Simulation summary

At the HSE06 level, a pair made of a silicon atom occupying an aluminum lattice site and a missing nitrogen atom in AlN (aluminum nitride) (charge +1, spin 1/2, about Cs symmetry, nucleus: Si with 3 N at 1.79 to 1.80 Å, part of the defect and with the most spin) shows a net spin on the atom (in its Voronoi cell) of 0.344 electrons, a net s spin on the atom (in its PAW sphere) of 0.074 electrons, a net p spin on the atom (in its PAW sphere) of 0.114 electrons and a net d spin on the atom (in its PAW sphere) of 0.004 electrons. At the HISS level, a Si dangling bond (backed by three O) near the interface of SiO2 on Si0.75Ge0.25(110) strained to Si (4.3 Å into the amorphous SiO2 from interface 2, total charge 0, reaction: Si-H + NH3 → Si-NH2 + H2) (remark: one path at one site in one model; an end point may not be fully relaxed; may include a change elsewhere in the stack; the path dips below its end; not checked against measurements) shows an energy of the final state relative to the neutral passivated site alone and NH3 in the gas of 0.12 eV. According to PBE0-D3(BJ) on r2SCAN+rVV10 geometries, one triplet O2 molecule in a-La2Si2O7 (min.-energy site, 1 cell, d(center–nearest atom) = 2.32 Å in pristine glass, min. contact d(O···O) = 2.76 Å) (remark: not checked against measurements; a learned potential made the glass; bonds of the glass change; the search can miss sites where the gas takes an electron or reacts) has a solution energy (from the free gas, negative if bound) of 0.42 eV. At the HSE06 ΔSCF on r2SCAN+rVV10 geometries level, a surface O atom (bonded to 4 Zn; 1.7 Å below the adsorbate-free surface's top heavy atom) beside reacted XeF2 (split into FXe (on O) and F (on Zn)) on fluorinated wurtzite ZnO(10-10) with 11.9 F per nm² (surface coverage 0.75 nm⁻²) (remark: its lab check passed, but had no case like this; the surface is metastable, as it has a lower form; other products may be lower) shows a core-level O 1s binding energy (from the vacuum level of the adsorbate-free surface, calibrated to one measured line) of 537.17 eV and a core-level O 1s binding-energy shift (relative to the substrate's own line) of -0.07 eV. According to HSE06 (partly with r2SCAN force constants) + T-matrix and Boltzmann transport, Ni on Al's site in zinc-blende AlAs (F-43m) (neutral, 3 unpaired electrons, 1e20 defects/cm³) (remark: the same calculation in r2SCAN missed its lab check; leaves out scattering by the defect's spin or reorientation) has a mean phonon-defect scattering rate (0.5 THz) of 0.014 ns⁻¹, a mean phonon-defect scattering rate (1 THz) of 0.24 ns⁻¹, a mean phonon-defect scattering rate (1.5 THz) of 1.7 ns⁻¹, a mean phonon-defect scattering rate (2 THz) of 28 ns⁻¹, a mean phonon-defect scattering rate (3 THz) of 53 ns⁻¹ and a mean phonon-defect scattering rate (4 THz) of 47 ns⁻¹. At the optB88-vdW on rev-vdW-DF2 geometries level, an ordered monolayer of the alkyne C12H5F17 (R-C≡CH → RCC* + ½ H2, R = 1H,1H,2H,2H-perfluorodecyl) on clean aluminum (111) surface (1-molecule cell, 2.9 molecules/nm²) (remark: not checked against measurements; noisy by about 0.05 eV) shows a work function of the uncoated surface of 4.20 eV. According to HSE06+D3(BJ), an S vacancy near the interface of amorphous Al2O3 on single-layer MoS2 (interface 1, 1.5 Å into the single-layer MoS2, bonded to 3 Mo) (remark: one site in one model; a broken-symmetry spin state; this method missed its lab check) has an isotropic Mo-95 hyperfine coupling of the atom with the most spin (charge state -1) of 42.2 MHz. At the harmonic transition-state theory on r2SCAN+rVV10//rev-vdW-DF2 level, the reaction Al(N(CH3)2)(dmap)* → Al(dmap)* + N(CH3)2* on Al/Cu-terminated θ-CuAl2(101) (dmap: 1-dimethylamino-2-propoxide) (remark: the same calculation in rev-vdW-DF2 missed its lab check on barriers) shows a log10 of the forward rate constant in s⁻¹ (200 °C) of 5.2, a log10 of the forward rate constant in s⁻¹ (300 °C) of 6.8, a log10 of the forward rate constant in s⁻¹ (400 °C) of 7.9 and a log10 of the backward rate constant in s⁻¹ (300 °C, per site at unit coverages) of 5.2. At the PBE0-D3(BJ)//ωB97X-D3(BJ) level, the gas-phase protolysis SiH(CH3)3 + CH3C(O)OH → SiH(CH3)2(OC(CH3)(O)) + CH4 (remark: the same calculation in ωB97M-V missed its lab check on activation energies) shows an activation enthalpy at 298 K (from separated reactants, singlet path) of 145.3 kJ/mol. At the one-shot HSE06 on r2SCAN+rVV10 orbitals and geometries level, a free-standing (001) film of 2 cation layers cut from tetragonal (P42/nmc) ZrO2 (indexed on a 3.6 × 3.6 × 5.2 Å cell, with 2 H2O taken up on each face per 26 Å² cell) (remark: not checked against measurements; it may have no barrier to the lower form; sensitive to the arrangement of H; only metastable; the k-mesh can miss a band edge) shows an ionisation energy (face with the higher vacuum level) of 6.62 eV, an ionisation energy (face with the lower vacuum level) of 6.00 eV, an electron affinity (face with the higher vacuum level) of 1.20 eV and an electron affinity (face with the lower vacuum level) of 0.58 eV. At the RPBE ΔSCF on r2SCAN+rVV10 geometries level, a Hf atom (bonded to 4 N) of intact adsorbed Hf(NEtMe)4 on bare Mo(110) surface (surface coverage 0.65 nm⁻²) (remark: its lab check passed, but had no case like this; its calibration, in a metal, may not carry over; less sure for a transition metal in a compound) shows a core-level Hf 4f7/2 binding energy (from the Fermi level, calibrated to one measured line) of 15.23 eV. At the ωB97M-V/SMD//B3LYP-D4 with 12 explicit outer waters level, [Bi(C2H3O2)(H2O)6]²⁺ = [Bi(C2H3O2)(OH)(H2O)4]⁺ + H2O + H⁺ (aqueous) (ligand, in any protonation state: acetate) (remark: this method missed its lab check; the method's mean absolute error on like measurements is 1.6 log units; a structure keeps a stray imaginary mode) shows a pKa at 25 °C of 2.3 and a standard Gibbs energy of reaction at 25 °C of 13.3 kJ/mol. According to HSE06, N on C's site next to interstitial N in 4H-SiC (P63mc) (on the hexagonal site of C, net spin 1 μB at charge +1 and 0 μB at charge 0, in a metastable form at charge +1) (remark: such values missed their lab check) has an emission width at 0 K (electron capture at charge +1) of 0.48 eV. According to r2SCAN+rVV10, the reaction Hf-O + CH3OH → Hf-OCH3 + H-O of one molecule with one Hf-O bond in a-HfSiO4 (local geometry of one 1.98 Å bond selected for an energetically low transition state: target Hf linked to 6 O, outgoing O to 1 Si and 1 Hf at 142° relative to the reacting bond) (remark: a learned potential made the glass; the attacked bond doesn't fully break; a higher saddle may lie on the way) has a calculated gap of the cell at Γ (at the transition state) of 4.94 eV. According to r2SCAN+rVV10, the reaction O-H* + O-Zr(OH)3* → (O)2Zr(OH)2* + H2O (condensation; following O-H* + ZrCl4 → O-ZrCl3* + HCl and then O-ZrCl3* + H2O → O-ZrCl2(OH)* + HCl and then O-ZrCl2(OH)* + H2O → O-ZrCl(OH)2* + HCl and then O-ZrCl(OH)2* + H2O → O-Zr(OH)3* + HCl; the grafted Zr is bonded to one O and one OH of the surface) on amorphous SiO2 with 4.1 OH per nm² (1.45 nm² cell) (remark: may be largely strain; one patch of a glass that a learned potential made) has a highest occupied level of the slab (after the step, with any gaseous product gone, relative to vacuum) of -7.77 eV, a lowest unoccupied level of the slab (after the step, with any gaseous product gone, relative to vacuum) of -1.75 eV and a change in the cell's outward dipole (after the step, with any gaseous product gone, from the surface before the step) of 0.18 e Å. According to RPBE on r2SCAN geometries, iridium diffusing by the vacancy mechanism in RuAl (ruthenium aluminide) (Pm-3m) (on the Ru sublattice, in a pair with one Ru vacancy) (remark: not checked against measurements) has a solute-vacancy binding energy (positive if they attract) of 0.04 eV. At the HSE06//r2SCAN+rVV10 level, a single Ga adatom on clean GaAs(110) (remark: the same calculation in r2SCAN+rVV10 missed its lab check on barriers) shows a hopping diffusion barrier in the easiest direction of 0.146 eV and a hopping diffusion barrier in the second easiest direction of 0.573 eV. According to DD-r2SCAN, a pair made of a boron atom occupying a silicon lattice site and a missing nitrogen atom in β-silicon nitride (P6_3/m) (N site, CN = 3 (Si), d_avg = 1.73 Å, M = 0 μB (q = +2), 1 μB (q = +1)) (remark: one charge is never the lowest (negative U); such barriers missed their lab check, and real ones can be far lower) has a Marcus capture barrier (electron capture at charge +2) of 0.89 eV, a classical capture barrier from the configuration-coordinate curves (hole capture at charge +1) of 0.00 eV and a Marcus capture barrier (hole capture at charge +1) of 0.00 eV. According to r2SCAN on HSE06 geometries, a pair made of a chlorine atom occupying an oxygen lattice site and a zinc atom occupying an aluminum lattice site in corundum (aluminum oxide) (q = +1, S = 1/2, approximately C1 symmetry) has a net spin on all the Al atoms of -0.02 electrons, a net spin on all the Cl atoms of 0.01 electrons, a net spin on all the O atoms of 1.00 electrons and a net spin on all the Zn atoms of 0.01 electrons. According to r2SCAN+rVV10//rev-vdW-DF2, CH3CHC(a) → CH2CHC(a) + H(a) on the Pt(111) facet (remark: the same calculation in rev-vdW-DF2 missed its lab check) has an activation barrier from the adsorbed reactant of 1.03 eV. At the r²SCAN level, an O atom (bonded to 4 Zn; 3.28 Å from the defect) at interstitial H (charge -1; as a hydroxyl; nearest metals Zn at 2.5 Å, Zn at 2.5 Å, Zn at 2.6 Å, Zn at 2.6 Å and Zn at 2.9 Å) in amorphous Ga-Zn oxide (Ga:Zn = 1:5) (remark: such values missed their lab check; a learned potential made the glass; it may ionize in a larger cell; metals trap two of the electrons, and in HSE06 such forms are almost never as stable as charge +1; includes a lasting rearrangement of the glass) shows a quadrupole coupling C_Q of ¹⁷O of 1.52 MHz and a field-gradient asymmetry η of 0.53. At the HSE06 level, an O vacancy with added NH near the interface of amorphous Al2O3 on amorphous SiO2 (1.2 Å from interface 1 on the amorphous Al2O3 side) (remark: one site in one model; a nearby site is lower; a lower state of another sort isn't counted; includes a wider rearrangement of the stack; a lower structure may be missing; the passivant doesn't stay bonded at the defect; the defect moves or rebonds away from this site; an unsure charge correction; not checked against measurements) shows a binding energy (positive if bound) relative to a free NH radical (Fermi level at the VBM of amorphous Al2O3) of 2.43 eV. According to HSE06, a pair made of a calcium atom occupying a gallium lattice site and a missing oxygen atom in beta-gallium(III) oxide (C2/m) (charge +2, spin 1/2, on the Ga site with 4 O at a mean 1.84 Å and the O site with 3 Ga at a mean 1.91 Å, about C1 symmetry, nucleus: O with 2 Ga at 1.90 to 2.06 Å and 1 Ca at 2.34 Å, with the most spin) has a principal ¹⁷O hyperfine value (smallest in size) of 66.5 MHz, a principal ¹⁷O hyperfine value (middle in size) of 68.9 MHz, a principal ¹⁷O hyperfine value (largest in size) of -309 MHz and a core-polarization part of the isotropic ¹⁷O hyperfine coupling of 107 MHz. At the DD-PBE0 on HSE06 geometries level, a silver interstitial defect in monoclinic hafnia (charge 0, spin 1/2, about C1 symmetry, nucleus: Ag with 3 O at 2.13 to 2.32 Å and 4 Hf at 2.57 to 2.83 Å, part of the defect and with the most spin) (remark: transition-metal guests' couplings missed their lab check; this charge is never the stable one) shows an axial ¹⁰⁷Ag hyperfine coupling b (A∥ = a + 2b) of -11.4 MHz.